When Sc4PdPt2Ga (R-3m) (-0.75% [0001] uniaxial strain) is calculated with DFT (PBEsol), the cell volume per atom is 17.5 Å^3/atom.
When Pd5Bi (Cmme) is calculated with r2SCAN meta-GGA (remark: without LO-TO splitting), the highest optical phonon frequency at Γ is 193 1/cm.
We ran r2SCAN meta-GGA on Co8Pd3 (C2/m) (remark: doubtful: it includes the strain energy of another functional's geometry) and found that its ΔH_f is 0.05 eV/atom.
We ran r2SCAN meta-GGA on Zn2SSe (Cm) (Cm-type order, 61% pairs of dissimilar atoms) and found that its theoretical energy gap is 2.17 eV.
When Sc3FeGa3Ge2 (P-62m) is calculated with TASK, the density of states within about 0.2 eV of the Fermi energy is 0.168 states/eV per atom.
We ran PET-OMat-S (machine-learned potential) on CaGd3Cd12 (P-6m2) (remark: without LO-TO splitting) and found that its highest optical phonon frequency at Γ is 175 1/cm.
We ran PBEsol+DMFT on Fe6PtPd (Fm-3m) and found that its largest persistent d-electron local moment in the paramagnet is 2.041 μ_B and its maximum instantaneous local moment of a d shell is 2.514 μ_B.
When neptunium monophosphide (NpP) (P63/mmc) is calculated with HSE06 hybrid DFT, the density of states within about 0.2 eV of the Fermi energy is 0.240 states/eV per atom, the spin polarization near the Fermi level is 74.36 % and the max. atomic spin moment m_s is 3.519 μ_B. In experiments on NpP (NaCl type, Fm-3m), the ordered moment is 2.3 μB (for Np, larger of two moments in 3+3- structure).